[SevenNet-l3i5 (machine-learned potential)] AuInSnO4 [Pmc21]: V/N = 13.9 Å3/atom
[DFT (PBE)] VReTe₄, two-dimensional (2D) nanosheet: IP = 4.80 eV
[r2SCAN meta-GGA] ZrTa3Si8 [Amm2]: calculated band-gap energy = 0.00 eV
[DFT (PBEsol)] ordered CrAl₀.₅Ga₀.₅O₃ [R3, rhombohedral] (remark: not the ground state): formation energy from the elements = -2.24 eV/atom
[DFT (PBE)] HfNbC2 [P4/mmm]: DOS within ~0.2 eV of E_F = 0.304 states/eV per atom, ⟨v_F⟩ = 6.992 10⁵ m/s
[DFT (PBEsol)] MgAuGa [P-62m, hexagonal]: DOS within ~0.2 eV of E_F = 0.273 states/eV per atom
[DFT (PBE)] ordered AsSbSe₀.₅Te₂.₅, two-dimensional (2D) nanosheet (remark: doubtful): IP = 4.58 eV
[DFT (PBEsol)] AgAlO2 [P63/mmc], +1.5% biaxial strain in the (0001) plane: energy relative to the unstrained structure = 5.030 meV atom⁻¹, average in-plane stress (σ_xx + σ_yy)/2 (tensile > 0) = 5.106 GPa
[DFT (PBEsol)] V₂NiSi₆ [Immm, orthorhombic]: formation energy from the elements = -0.30 eV/atom
[r2SCAN meta-GGA] BaMo₆S₈ [R-3, rhombohedral], biaxial ε_∥ = -0.5%, (0001) plane: cell parameter a = 9.321 Å, cell length c = 11.87 Å, volumetric mass density = 5.408 g/cm³, ⟨d_NN⟩ = 2.456 Å, shortest bond length from Ba to its first coordination sphere = 3.000 Å, distance from Ba to its farthest first-shell neighbor = 3.232 Å; vs expt.: unstrained BaMo6S8 (rhombohedral, R-3): a = 9.31, c = 11.7 Å (hexagonal axes)
[DFT (PBEsol)] KBiTi2O6 [P4/mmm], on the lattice of KBiZr2O6: ⟨d_NN⟩ = 2.210 Å, Ti-site bond length averaged over the 6 nearest neighbours = 2.060 Å
[MACE-MPA-0 (machine-learned potential)] Ti₅C₂N₃ [R-3m, rhombohedral] (remark: without LO-TO splitting): maximum zone-center phonon frequency (no LO-TO splitting) = 690 1/cm
[rSCAN] Ba₂TiSnO₆ [P4/mmm, tetragonal] (remark: doubtful: it includes the strain energy of another functional's geometry): formation energy from the elements = -2.95 eV/atom
[DFT (PBE)] magnesium peroxide [P4₂/mnm, tetragonal]: V/N = 11.8 Å3/atom
[DFT-LDA] CsAlSiO₄ [Pnc2, orthorhombic]: electron effective mass m* = 0.43 mₑ
[rev-vdW-DF2] hafnium ditelluride [P-3m1, trigonal]: formation energy from the elements = -0.82 eV/atom
[r2SCAN meta-GGA] hafnium orthosilicate [I-4m2, tetragonal]: electron effective mass m* = 1.51 mₑ
[PBEsol+D3(BJ)] GaAlBi2 [P3m1], +2% biaxial strain in the (0001) plane (remark: doubtful): DOS within ~0.2 eV of E_F = 0.050 states/eV per atom
[DFT (PBEsol)] In₅GaTe₂Se₄, two-dimensional (2D) nanosheet, ε_biax = -1.5% in plane: ⟨d_NN⟩ = 2.629 Å, height difference Δz between the highest and lowest atoms = 5.630 Å, shortest bond length from Ga to its first coordination sphere = 2.475 Å, distance from Ga to its farthest first-shell neighbor = 2.603 Å
[LAK] W₃Hf₅Si₆Ge₂ [Pmm2, orthorhombic]: V/N = 17.2 Å3/atom
[TPSS] SrAl2ZrO6 [R32] (remark: doubtful: it includes the strain energy of another functional's geometry): formation energy from the elements = -3.11 eV/atom
[PET-OMAD-S (machine-learned potential)] AgCuIn [R3m]: lowest zone-center optical phonon frequency (negative if imaginary) = 79.09 1/cm
[MACE-MPA-0 (machine-learned potential)] TiSn3S8 [R-3m]: compression modulus = 48 GPa
[DFT (PBE)] ScBiTi₂O₆ [R3, rhombohedral]: volumetric mass density = 6.235 g/cm³, ⟨d_NN⟩ = 2.059 Å, cell parameter a = 5.568 Å, cell length c = 13.26 Å, mean distance between the Ti site and its first-shell neighbors = 2.048 Å
[BLYP] TlBPAs [R3m]: DOS(E_F) = 0.138 states/eV per atom
[DFT (PBEsol)] AlCu [P3m1]: DOS within ~0.2 eV of E_F = 0.314 states/eV per atom
[PET-OMat-S (machine-learned potential)] ordered In₀.₇₅Ga₀.₂₅P₀.₂₅Sb₀.₅As₀.₂₅ [Pmm2, orthorhombic], -2% strain applied along the [001] axis (remark: without LO-TO splitting): maximum zone-center phonon frequency (no LO-TO splitting) = 287 1/cm
[DFT-LDA] Y3InN4 [Pm-3m]: Voigt–Reuss–Hill shear modulus = 120.8 GPa, VRH Young's modulus = 295.6 GPa, elastic stiffness coefficient c11 = 346.7 GPa, elastic stiffness coefficient c12 = 94.01 GPa, elastic stiffness coefficient c44 = 117.2 GPa
[PET-MAD-S 1.6 (machine-learned potential)] Mg₂Cd₄HgSe₇ [R3m, rhombohedral]: Voigt–Reuss–Hill shear modulus = 15.69 GPa, VRH Young's modulus = 42.45 GPa, elastic stiffness coefficient c11 = 73.53 GPa, elastic stiffness coefficient c12 = 37.74 GPa, elastic stiffness coefficient c13 = 33.18 GPa, elastic stiffness coefficient c33 = 78.44 GPa
[DFT (PBE)] Hf4CoCu [C2/m], -1.5% uniaxial strain along [010]: distance from Cu to its farthest first-shell neighbor = 3.196 Å, average strain perpendicular to the loading direction = 0.478 %
[DFT (PBE)] HfW₃S₄O₄ [Cmmm, orthorhombic], biaxial ε_∥ = -1.5%, (001) plane: cell parameter a = 6.882 Å, cell parameter along the b axis = 8.438 Å, cell length c = 6.190 Å, volumetric mass density = 8.522 g/cm³, ⟨d_NN⟩ = 2.150 Å, shortest bond length from S to its first coordination sphere = 2.359 Å
[SevenNet-l3i5 (machine-learned potential)] HgGeO₃ [R32, rhombohedral]: lowest zone-center optical phonon frequency (negative if imaginary) = -60.73 1/cm